Calculated properties

Within PBE, FS3ScSr2 (I4mm) is found to have an energy of formation of -2.3 eV per atom.
Within r²SCAN, Au2HfS4Zn (I-42m) is found to have a mean electron mass of 0.45 electron masses.
Within MACE-MPA-0 (machine-learned potential), CaCu2PbSe4 (I-4) is found to have an energy of formation of -0.6 eV per atom.
In experiments on ClK (Fm-3m) at ambient pressure, the electron mass is 0.922 m_e (polaron mass, cyclotron resonance). Within rev-vdW-DF2, ClK (Fm-3m) (at a pressure of 3 GPa) is found to have a mean electron mass of 0.42 electron masses.